DFT results

Q: What does r²SCAN+rVV10//rev-vdW-DF2 give for CH3CHCH* → CH3CCH* + H* on Ru(0001) (remark: not checked against measurements)?
A: The reaction energy with each species adsorbed separately is -0.56 eV.